Calculations on Sn2AgSb in R-3m, No. 166 with v2-sregTM yield a density of states within about 0.2 eV of the Fermi energy of 0.418 states/eV per atom and an average Fermi velocity of 9.667 10⁵ m/s.
With DFT (r2SCAN), we obtain for Zr3HfO in Pm-3m, No. 221 a density of states within about 0.2 eV of the Fermi energy of 0.703 states/eV per atom, a VRH shear modulus G of 75.95 GPa, an isotropic Young's modulus in the Voigt–Reuss–Hill (VRH) scheme of 192.3 GPa, a second-order elastic constant C11 of 213.7 GPa, a second-order elastic constant C12 of 98.53 GPa and a second-order elastic constant C44 of 91.39 GPa.
Calculations on Sn2CuCo in P-3m1, No. 164 with DFT (LDA) yield a density of states within about 0.2 eV of the Fermi energy of 0.604 states/eV per atom and an average Fermi velocity of 5.668 10⁵ m/s.
Calculations on L10 AlTi (shear strain of +3.6% between the [001] and [110] directions) with hybrid DFT (HSE06) yield a density of states within about 0.2 eV of the Fermi energy of 0.555 states/eV per atom, an average Fermi velocity of 5.425 10⁵ m/s, a ΔE vs. the undeformed cell of 8.352 meV/atom and a shearing stress of 4.626 GPa.
Calculations on CuAu2Hf in P4/mmm, No. 123 (same cell size and shape as TaAu2Cu) with hybrid DFT (HSE06) yield a density of states within about 0.2 eV of the Fermi energy of 0.433 states/eV per atom.
Calculations on Sn3Ge2Pb in I-4m2, No. 119 with DFT (r2SCAN) yield a density of states within about 0.2 eV of the Fermi energy of 0.089 states/eV per atom.
With mBEEF, we obtain for GeNb2GaSb2 in P-4m2 a density of states within about 0.2 eV of the Fermi energy of 0.334 states/eV per atom.
Calculations on Zr3Te in P4/mmm with AM05+SOC yield a density of states within about 0.2 eV of the Fermi energy of 1.399 states/eV per atom.
With hybrid DFT (HSE06), we obtain for NbTi2ZrN4 in P4/mmm, No. 123 a density of states within about 0.2 eV of the Fermi energy of 0.342 states/eV per atom.
With DFT (PBEsol), we obtain for TaRuCoZn in F-43m a density of states within about 0.2 eV of the Fermi energy of 0.163 states/eV per atom, an average Fermi velocity of 3.622 10⁵ m/s, a VRH shear modulus G of 100.3 GPa, an isotropic Young's modulus in the Voigt–Reuss–Hill (VRH) scheme of 264.4 GPa, a second-order elastic constant C11 of 344.2 GPa and a second-order elastic constant C12 of 189.3 GPa.
With LDA (VWN), we obtain for AuNiCo4 in P4/mmm, No. 123 a density of states within about 0.2 eV of the Fermi energy of 1.019 states/eV per atom, a degree of spin polarisation around E_F of -65.49 % and a maximum spin magnetic moment on a single atom of 1.647 Bohr magnetons.
Calculations on AlPd3 in Pm-3m with DFT (r2SCAN) yield a density of states within about 0.2 eV of the Fermi energy of 0.732 states/eV per atom and an average Fermi velocity of 3.769 10⁵ m/s.
With DFT (r2SCAN), we obtain for TiRh2Ga in P4/mmm a density of states within about 0.2 eV of the Fermi energy of 0.594 states/eV per atom, an average Fermi velocity of 4.191 10⁵ m/s, an unscreened plasma energy averaged over polarisation directions of 5.000 eV, an unscreened plasma energy in the basal plane of 4.261 eV, a Drude ħω_p (c-axis component) of 6.219 eV and a ρ_0λ averaged over transport directions of 10.73 10⁻¹⁶ Ω m².
Calculations on AlCuNiZr in P-6m2, No. 187 with DFT (r2SCAN) yield a density of states within about 0.2 eV of the Fermi energy of 0.573 states/eV per atom and a ΔE (vs. F-43m phase) of 3.78 meV/atom.
Calculations on Ca2ZnNi2 in Immm (on the lattice of Ca2MgNi2) with hybrid DFT (HSE06) yield a density of states within about 0.2 eV of the Fermi energy of 0.390 states/eV per atom.
Calculations on ScYB4 in P6/mmm, No. 191 with OFR2 yield a density of states within about 0.2 eV of the Fermi energy of 0.306 states/eV per atom.
Calculations on NiAlGe in F-43m with DFT (PBEsol) yield a density of states within about 0.2 eV of the Fermi energy of 0.340 states/eV per atom and an average Fermi velocity of 8.987 10⁵ m/s.
Calculations on Y3Zn2Si in P4/mmm (on the lattice of Y3Zn2Ga) with r2SCAN+SOC yield a density of states within about 0.2 eV of the Fermi energy of 0.546 states/eV per atom.
With DFT (PBEsol), we obtain for MoP2 in Cmc21 (-2% biaxial strain in the (100) plane) a density of states within about 0.2 eV of the Fermi energy of 0.180 states/eV per atom, a ΔE vs. the undeformed cell of 15.77 meV/atom and an average in-plane stress (tensile positive) of -8.917 GPa.
With DFT (r2SCAN), we obtain for Rh3Ir in Pm-3m (+1.5% uniaxial strain along [001]) a density of states within about 0.2 eV of the Fermi energy of 1.234 states/eV per atom, an average Fermi velocity of 5.230 10⁵ m/s, a ΔE vs. the undeformed cell of 3.482 meV/atom and an applied uniaxial stress (σ > 0 for tension) of 5.367 GPa.
With DFT (r2SCAN), we obtain for LaCa in P-6m2, No. 187 a density of states within about 0.2 eV of the Fermi energy of 1.526 states/eV per atom, an average Fermi velocity of 2.484 10⁵ m/s, an unscreened plasma energy averaged over polarisation directions of 2.781 eV, an unscreened plasma energy in the basal plane of 2.308 eV, a Drude ħω_p (c-axis component) of 3.541 eV and a ρ_0λ averaged over transport directions of 18.14 10⁻¹⁶ Ω m².
With optB86b-vdW, we obtain for GeNb2SiSb2 in P-4m2 a density of states within about 0.2 eV of the Fermi energy of 0.214 states/eV per atom.
With DFT (r2SCAN), we obtain for Rh5Sb3 in Cmmm a density of states within about 0.2 eV of the Fermi energy of 0.857 states/eV per atom.
With hybrid DFT (HSE06), we obtain for ZrSc2Al in P4/mmm, No. 123 (same cell size and shape as MgSc2Zr) a density of states within about 0.2 eV of the Fermi energy of 0.692 states/eV per atom and an average Fermi velocity of 3.166 10⁵ m/s.
Calculations on Cr2Ti in Fd-3m, No. 227 with DFT (LDA) yield a density of states within about 0.2 eV of the Fermi energy of 0.539 states/eV per atom.
With hybrid DFT (HSE06), we obtain for InCu2 in C2/c, No. 15 (biaxial ε_∥ = -1.2%, (010) plane) a density of states within about 0.2 eV of the Fermi energy of 0.246 states/eV per atom, a ΔE vs. the undeformed cell of 2.064 meV/atom and an average in-plane stress (tensile positive) of -1.916 GPa.
Calculations on CoTiSi in P-62m, No. 189 with r2SCAN+SOC (remark: doubtful: the average over energy may be far from the value at the Fermi level itself, and can even change the other way) yield a density of states within about 0.2 eV of the Fermi energy of 0.655 states/eV per atom.
Calculations on Ca2HfZrP4 in P2/m with DFT (r2SCAN) yield a density of states within about 0.2 eV of the Fermi energy of 0.103 states/eV per atom.
With DFT (LDA), we obtain for AuYC2 in Amm2, No. 38 (remark: doubtful: it relaxed to a cell whose proportions differ from the given one's by over 8%) a density of states within about 0.2 eV of the Fermi energy of 0.258 states/eV per atom and an average Fermi velocity of 4.984 10⁵ m/s.
With DFT (r2SCAN), we obtain for NiFeTi4 in P4/mmm, No. 123 a density of states within about 0.2 eV of the Fermi energy of 0.831 states/eV per atom.
Calculations on AuMg2Ba in R3m, No. 160 with WC yield a density of states within about 0.2 eV of the Fermi energy of 0.630 states/eV per atom and an average Fermi velocity of 5.027 10⁵ m/s.
With hybrid DFT (HSE06), we obtain for Au4La in I4/mmm, No. 139 a density of states within about 0.2 eV of the Fermi energy of 0.307 states/eV per atom.